First-principles data

WC gives LiNa2BN2 in I4/mmm (remark: doubtful) a hole mass (harmonic mean over directions) of 2.667 m_e.

mTASK gives triclinic Li$_2$InGaS$_3$Se in P1 a hole mass (harmonic mean over directions) of 0.776 m_e.

r²SCAN gives monoclinic CdHgSTe in Cm (remark: doubtful: the gap is so narrow that the bands may be inverted) a hole mass (harmonic mean over directions) of 0.084 m_e.

HSE predicts that monoclinic AlPS$_2$Se$_2$ in C2 (remark: doubtful) has a hole mass (harmonic mean over directions) of 1.193 m_e.

r²SCAN predicts that monoclinic Rb$_4$Pd$_2$Se$_3$S in Cm (remark: doubtful) has a hole mass (harmonic mean over directions) of 1.227 m_e.

AM05 gives monoclinic CdZnSi$_2$Sb$_2$P$_2$ in C2 a hole mass (harmonic mean over directions) of 0.158 m_e and an energy of mixing from CdZnSi2P4 and CdZnSi2Sb4 in the I-4 structure of 64.18 meV/atom.

TASK predicts that rhombohedral Ba$_3$Sc$_4$O$_9$ in R$\bar{3}$m has a hole mass (harmonic mean over directions) of 1.278 m_e.

r²SCAN gives tetragonal SrWS$_4$ in I4$_1$/a a hole mass (harmonic mean over directions) of 1.472 m_e.